First-principles data

rev-vdW-DF2 gives a 6-atom Sn cluster on Si(100)-(2×1), with one H on each dimer atom (lowest form found, unreacted with the surface) (remark: the same calculation in r2SCAN+rVV10 missed its lab check; the intact adatom is only metastable; rests on an intact structure that is metastable against reacting with the surface) an energy to detach one atom as an isolated adatom of 2.48 eV.

r²SCAN+rVV10 predicts that a supported Ni_6 cluster on NH₂- and NH-covered β-Si₃N₄(10-10) (4.5 and 4.5 per nm², respectively) (minimum-energy configuration found, non-reacted with the surface) (remark: this method missed its lab check; may include a change of the surface itself; an atom lies within the surface; rests on an intact structure that is metastable against reacting with the surface) has an energy to detach one atom as an isolated adatom of 1.63 eV.

rev-vdW-DF2 predicts that a 4-atom Mn cluster on monolayer MoSe2 (lowest form found, unreacted with the surface) (remark: the same calculation in r2SCAN+rVV10 missed its lab check; rests on an intact structure that is metastable against reacting with the surface) has an energy to detach one atom as an isolated adatom of 1.37 eV and an energy to split into adsorbed clusters of 2 and 2 atoms of 2.10 eV.

PBEsol predicts that a 6-atom palladium cluster adsorbed on the α-cristobalite SiO₂(101) surface bearing 2.4 trimethylsiloxy and 2.4 OH groups per nm² (minimum-energy configuration found, non-reacted with the surface) (remark: the same calculation in r2SCAN+rVV10 missed its lab check; may include a change of the surface itself; an atom lies within the surface; rests on an intact structure that is metastable against reacting with the surface; the program warned about an electronic state) has an energy to detach one atom as an isolated adatom of 1.01 eV.